{"formula": "Mo2Al3B10", "sg": "#191", "case": "pair: Al Mo", "xc": "a learned potential", "minimum MLIP antisite pair formation energy (cells relaxed with the MLIP, not with DFT) [eV]": -0.82, "lowest alternative site-ordering energy with the crystal as zero, by MLIP on cells optimised with the MLIP and not DFT (smallest cells, or any cell when clearly below zero) [meV/atom]": -51}
{"formula": "LiCuAl2", "sg": "#225", "case": "pair: Al Li", "xc": "a learned potential", "minimum MLIP antisite pair formation energy (cells relaxed with the MLIP, not with DFT) [eV]": 0.84, "lowest alternative site-ordering energy with the crystal as zero, by MLIP on cells optimised with the MLIP and not DFT (smallest cells, or any cell when clearly below zero) [meV/atom]": 89}
{"formula": "YScS2", "sg": "#166", "case": "pair: Sc Y", "xc": "a learned potential", "minimum MLIP antisite pair formation energy (cells relaxed with the MLIP, not with DFT) [eV]": 0.11, "lowest alternative site-ordering energy with the crystal as zero, by MLIP on cells optimised with the MLIP and not DFT (smallest cells, or any cell when clearly below zero) [meV/atom]": 1}
{"formula": "Ba3SrAs2", "sg": "P-3m1", "case": "pair: Ba Sr", "xc": "a learned potential", "minimum MLIP antisite pair formation energy (cells relaxed with the MLIP, not with DFT) [eV]": 0.00, "lowest alternative site-ordering energy with the crystal as zero, by MLIP on cells optimised with the MLIP and not DFT (smallest cells, or any cell when clearly below zero) [meV/atom]": -3}
{"formula": "Cs2KBi", "sg": "P63/mmc", "case": "pair: Cs K", "xc": "a learned potential", "minimum MLIP antisite pair formation energy (cells relaxed with the MLIP, not with DFT) [eV]": 0.25, "lowest alternative site-ordering energy with the crystal as zero, by MLIP on cells optimised with the MLIP and not DFT (smallest cells, or any cell when clearly below zero) [meV/atom]": 34}
{"formula": "Li2ZnGa", "sg": "#216", "case": "pair: Ga Zn", "xc": "a learned potential", "minimum MLIP antisite pair formation energy (cells relaxed with the MLIP, not with DFT) [eV]": 0.14, "lowest alternative site-ordering energy with the crystal as zero, by MLIP on cells optimised with the MLIP and not DFT (smallest cells, or any cell when clearly below zero) [meV/atom]": 6}
{"formula": "Lu2TaReN6", "sg": "#7", "case": "pair: Re Ta", "xc": "a learned potential", "minimum MLIP antisite pair formation energy (cells relaxed with the MLIP, not with DFT) [eV]": -0.31, "lowest alternative site-ordering energy with the crystal as zero, by MLIP on cells optimised with the MLIP and not DFT (smallest cells, or any cell when clearly below zero) [meV/atom]": -21}